Computed values

Within transition-state theory on rev-vdW-DF2//r2SCAN+rVV10, the reaction Mo(cht)(CO)3 → Mo(cht)(CO)2* + CO (Mo(cht)(CO)3 = tricarbonyl(cycloheptatriene)molybdenum) at a full inhibitor layer of bis(dimethylamino)dimethylsilane (bound by SiMe2(NMe2)2 + H* → SiC4H12N* + C2H7N; 2.1 per nm²), less one molecule per cell, on a-SiO$_2$ (4.1 OH/nm²) (1.45 nm² surface unit cell, gas-phase pressure of 10 Pa) (remark: not checked against measurements; a lower path may exist; an unconfirmed saddle; one patch of a glass that a learned potential made; the reference layer relaxed to a lower form; the slab has a lower form; with estimated vibrations) is found to have an Arrhenius E$_a$ of the reaction from the adsorbed state at 250 °C of 1.87 eV, a log10(k/s⁻¹) from the adsorbed state at 250 °C of -5.2, a log10 k$_r$ (reverse reaction, k$_r$ in s⁻¹) at 250 °C of 9.9 and a lg of the reactive collision probability at the surface at 250 °C of -17.7.